Calculated properties

Crystal	Case	Theory	Remark	Reaction energy from total electronic energies [eV]	Gibbs free energy of reaction at 200 °C and 1 bar partial pressure of each gas [eV]	Gibbs free energy of reaction at 300 °C and 1 bar partial pressure of each gas [eV]	Gibbs free energy of reaction at 400 °C and 1 bar partial pressure of each gas [eV]
reaction Co(iPr-dad)2(g) + 8 SiH2I2(g) → CoSi2(s) + 2 CH3CCH(g) + 3 C2H4(g) + 6 SiI2(g) + 4 HCN(g) + 10 H2(g) + 4 HI(g)	iPr-dad: 1,4-diisopropyl-1,4-diazabutadiene	optB88-vdW//rev-vdW-DF2	this method missed its lab check, putting depositions too far uphill	21.96	5.87	2.99	0.09
reaction Ti(C6H6)2(g) + Si2H6(g) → TiSi2(s) + C6H6(g) + 3 C2H2(g) + 3 H2(g)	-	RPBE//rev-vdW-DF2	this method missed its lab check, putting depositions too far uphill	4.48	0.83	0.14	-0.55
reaction 11/8 Mo5Si3(s) + MoO2Br2(g) → 21/8 Mo3Si(s) + SiO2(s) + 1/2 SiBr4(g)	-	RPBE//rev-vdW-DF2	this method missed its lab check, putting depositions too far uphill	-2.57	-1.81	-1.67	-1.53
the reaction Cu(P(CH3)3)(acac)(g) + 3 Al(C2H5)3(g) → CuAl2(s) + Al(C2H5)2(acac)(g) + P(CH3)3(g) + 7/2 C2H4(g) + 7/2 C2H6(g)	acac: acetylacetonate	RPBE//rev-vdW-DF2	this method missed its lab check, putting depositions too far uphill	-2.64	-5.57	-6.14	-6.69
reaction 1/2 [CoCl2]2(g) + Si2Cl6(g) → Co(s) + 2 SiCl4(g)	-	rev-vdW-DF2	this method missed its lab check, putting depositions too far uphill	-2.29	-2.34	-2.35	-2.35
reaction Ru(cymene)(chd)(g) + 2/3 O3(g) → Ru(s) + cyclo[C(C(CH2)(CH3))CHCHC(CH3)CHCH](g) + C6H6(g) + 2 H2O(g)	chd: 1,3-cyclohexadiene, cymene: p-cymene	r2SCAN+rVV10//rev-vdW-DF2	this method missed its lab check, putting depositions too far uphill	-5.44	-7.40	-7.79	-8.17
reaction Mo(acac)3(g) + 3/4 (CH3)3CNH2(g) → Mo(s) + 3/4 CH3C(CH2)CH3(g) + 3/4 CH3CN(g) + 21/4 C2H4(g) + 3 CO2(g)	acac: acetylacetonate	r2SCAN+rVV10//rev-vdW-DF2	this method missed its lab check, putting depositions too far uphill	7.01	0.45	-0.79	-2.02
reaction ZrCl4(g) + 6 Al(CH3)3(g) → ZrAl2(s) + 4 Al(CH3)2Cl(g) + 10 CH3(g)	-	r2SCAN+rVV10//rev-vdW-DF2	this method missed its lab check, putting depositions too far uphill	15.24	9.98	9.05	8.13
reaction 32/5 Ti5Si3(s) + TiCpCl3(g) → 24/5 Ti5Si4(s) + 3/2 TiCl2(s) + 5/2 TiH2(s) + 5 TiC(s)	-	optB88-vdW//rev-vdW-DF2	this method missed its lab check, putting depositions too far uphill	-10.07	-8.82	-8.47	-8.12
the reaction MoI4(g) + 12 SiHCl3(g) → MoSi2(s) + 6 SiCl4(g) + 4 SiCl3I(g) + 6 H2(g)	-	optB88-vdW//rev-vdW-DF2	this method missed its lab check, putting depositions too far uphill	-2.07	-2.96	-3.10	-3.25
reaction Ni(CH2CHCH2)2(g) + 4 SiH3N(CH3)2(g) → NiSi2(s) + 2 SiH3CH2CHCH2(g) + 4 HN(CH3)2(g) + H2(g)	-	RPBE//rev-vdW-DF2	this method missed its lab check, putting depositions too far uphill	-1.73	-2.72	-2.98	-3.24
reaction Rh(MeCp)(chd)(g) + 12 H2O(g) → Rh(s) + C6H6(g) + 6 CO2(g) + 33/2 H2(g)	chd: 1,3-cyclohexadiene	r2SCAN+rVV10//rev-vdW-DF2	this method missed its lab check, putting depositions too far uphill	6.54	-1.87	-3.01	-4.19
reaction Ni(CH2CHCH2)Cp(g) + 21 O3(g) → Ni(s) + 8 CO2(g) + 21 O2(g) + 5 H2O(g)	-	rev-vdW-DF2	this method missed its lab check, putting depositions too far uphill	-72.44	-80.19	-81.90	-83.56
reaction 2 Ni(iPr-amd)2(g) + 7 Al(CH3)3(g) → Ni2Al3(s) + 4 Al(iPr-amd)(CH3)2(g) + 13 CH3(g)	iPr-amd: N,N'-diisopropylacetamidinate	rev-vdW-DF2	this method missed its lab check, putting depositions too far uphill	11.51	5.66	4.65	3.66
reaction 1/2 [ScCl3]2(g) + 5/2 SiH2I2(g) → ScSi(s) + 3/2 SiCl2(g) + 5/2 H2(g) + 5 I(g)	-	rev-vdW-DF2	this method missed its lab check, putting depositions too far uphill	12.05	8.90	8.27	7.64
reaction HfCl4(g) + 5/2 SiHCl3(g) + 3/2 H2(g) → HfSi(s) + 3/2 SiCl4(g) + 11/2 HCl(g)	-	rev-vdW-DF2	this method missed its lab check, putting depositions too far uphill	5.04	3.93	3.71	3.48
reaction Zr(N(CH3)2)3Cp(g) + 2 [Al(N(CH3)2)3]2(g) → ZrAl3(s) + AlCp(g) + 15 CH3NCH2(g) + 15/2 H2(g)	-	rev-vdW-DF2	this method missed its lab check, putting depositions too far uphill	26.10	8.21	5.07	1.92
WOF4(gas) + CH3OH(gas) → W(solid) + CO2(gas) + 4 HF(gas)	-	RPBE//rev-vdW-DF2	this method missed its lab check, putting depositions too far uphill	2.81	0.84	0.46	0.08
reaction Pt(CH3)2(CO)2(g) + 3/2 N2H4(g) → Pt(s) + 2 CO(g) + 2 H2(g) + 3/2 N2(g) + 2 CH4(g)	-	optB88-vdW//rev-vdW-DF2	this method missed its lab check, putting depositions too far uphill	-1.31	-4.96	-5.57	-6.18
reaction HfI4(g) + 4 SiH3Cl(g) → HfSi2(s) + 2 SiCl2(g) + 6 H2(g) + 4 I(g)	-	r2SCAN+rVV10//rev-vdW-DF2	this method missed its lab check, putting depositions too far uphill	10.88	7.04	6.30	5.55
reaction Cu(hfac)2(g) + [Al(N(CH3)2)3]2(g) + 13/2 H2(g) → CuAl(s) + Al(N(CH3)2)2(hfac)(g) + 4 CH3NCH2(g) + CH3CCH(g) + C2H4(g) + 2 H2O(g) + 6 HF(g)	hfac: hexafluoroacetylacetonate	r2SCAN+rVV10//rev-vdW-DF2	this method missed its lab check, putting depositions too far uphill	2.60	-3.13	-4.39	-5.63
reaction Cu(hfac)(vtms)(g) + 1/2 chd(g) → Cu(s) + Hhfac(g) + vtms(g) + 1/2 C6H6(g)	Hhfac: hexafluoroacetylacetone (enol), chd: 1,3-cyclohexadiene, hfac: hexafluoroacetylacetonate, vtms: vinyltrimethylsilane, SiC5H12	rev-vdW-DF2	this method missed its lab check, putting depositions too far uphill	-0.13	-1.01	-1.18	-1.35
reaction Ti(N(CH3)2)3Cp(g) + [AlCl3]2(g) + 3 H2(g) → TiAl(s) + AlCp(g) + 3/2 HN(CH3)2(g) + 3/2 CH3NCH2(g) + 6 HCl(g)	-	RPBE//rev-vdW-DF2	this method missed its lab check, putting depositions too far uphill	9.56	5.63	4.85	4.09
reaction Ru(acac)3(g) + 7 AlH3(N(CH3)3)(g) → RuAl6(s) + AlH2(acac)(g) + 7 N(CH3)3(g) + 2 CH3CHCH2(g) + 4 CO(g) + 21/2 H2(g)	acac: acetylacetonate	r2SCAN+rVV10//rev-vdW-DF2	this method missed its lab check, putting depositions too far uphill	2.48	-9.27	-11.48	-13.70